DFT results

According to DFT-r2SCAN, Al2GaScN4 [Cmmm] ((100) in-plane biaxial strain of +1%) (remark: without LO-TO splitting) has a maximum zone-center phonon frequency (no LO-TO splitting) of 748 cm^-1.
At the DFT-PBEsol level, Ti2TaVC4 [P2/m] (remark: without LO-TO splitting) shows a maximum zone-center phonon frequency (no LO-TO splitting) of 782 cm^-1.
At the PET-OMat-S (machine-learned potential) level, Ga3InP4 [R3m] (lattice fixed to that of InGa3As4) (remark: without LO-TO splitting) shows a maximum zone-center phonon frequency (no LO-TO splitting) of 314 cm^-1.
At the DFT-r2SCAN level, CuV [Pm-3m] (remark: without LO-TO splitting) shows a maximum zone-center phonon frequency (no LO-TO splitting) of 201 cm^-1.